First-principles data

r²SCAN on HSE06 geometries gives the $\mathrm{Mg_{Zn}}$–$\mathrm{Ag_{Zn}}$ center in zincite (zinc monoxide) (charge +1, spin 1, about C1 symmetry, nucleus: Zn with 4 O at 1.95 to 2.01 Å, 3.41 Å from the atom with the most spin) a quadrupole coupling eQVzz/h of ⁶⁷Zn of 8.93 MHz and a net spin on the atom (in its Voronoi cell) of 0.009 electrons.